Q: What does r2SCAN give for Ti3NbSn2 in Cmmm?
A: The mean atoms-in-molecules (AIM) charge on Ti is 0.93 e, the mean atoms-in-molecules (AIM) charge on Nb is -0.23 e and the mean atoms-in-molecules (AIM) charge on Sn is -1.28 e.

Q: What does r2SCAN give for TlIn5S7 in P21/m?
A: The mh* (7° from c*) is 0.47 mₑ, the effective mass of holes in the b direction is 0.49 mₑ and the m* of holes at 7° from the a-axis is 1.3 mₑ.

Task: estimate the r²SCAN+U+rVV10 result for NaYMnBr6 in P-31c.
Answer: heat of formation -1.76 eV atom⁻¹

Task: estimate the r2SCAN result for Sc2ZrFe4Si4 in Immm.
Answer: 3p orbital population per Si atom (occupied states) 3.2 and EF-referenced center of mass of the occupied Si 3p partial DOS -3.38 eV

Q: What does r2SCAN give for zinc monoarsenide (ZnAs) in Imm2?
A: The intensity reflection coefficient at 450 nm is 33 %, the intensity reflection coefficient at 550 nm is 49 %, the intensity reflection coefficient at 633 nm is 50 % and the intensity reflection coefficient at 650 nm is 50 %.

Q: What does r²SCAN+U give for cobalt trifluoride (CoF3) in I4/mcm?
A: The VB1–VB2 splitting in the spin channel of the VBM is 0.00 eV.

Task: estimate the r2SCAN result for YCuTeS in P21/c.
Answer: me* at 19° from [101] 0.23 mₑ, effective mass of electrons along the crystallographic b axis 0.62 mₑ and electron effective mass in a direction tilted 20 degrees from the a axis 4.0 mₑ

Task: estimate the HSE06 result for Sr2ZnTe2F2 in P-4m2.
Answer: calculated VBM–CBM gap 2.68 eV

Q: What does r²SCAN+rVV10 give for AgTa2Te4 in Pm?
A: The calculated VBM–CBM gap is 0.00 eV.

Q: What does r2SCAN give for Pt5As in C2/m?
A: The unscreened Drude plasma energy is 3.40 eV, the lowest principal unscreened plasma frequency is 3.15 eV, the energy of the lowest-lying plasmon is 23.16 eV, the quasi-static Q_LSPR (−ε1/ε2) at 633 nm is 0.28, the solar absorptance αs (opaque) is 35 % and the daylight transmittance of a 10 nm film is 20 %.

Task: estimate the r2SCAN result for Y2IrAu3Ga4 in P-4m2.
Answer: mean atoms-in-molecules (AIM) charge on Y 1.81 e, mean atoms-in-molecules (AIM) charge on Ir -1.04 e, mean atoms-in-molecules (AIM) charge on Au -1.29 e and mean atoms-in-molecules (AIM) charge on Ga 0.32 e

Task: estimate the r2SCAN result for LaYCo2 in Pmc21.
Answer: La 5d partial density of states at the Fermi level per eV per La atom 0.46, La 4f partial density of states at the Fermi level per eV per La atom 0.034, Y 4d partial density of states at the Fermi level per eV per Y atom 0.39 and Co 3d partial density of states at the Fermi level per eV per Co atom 0.30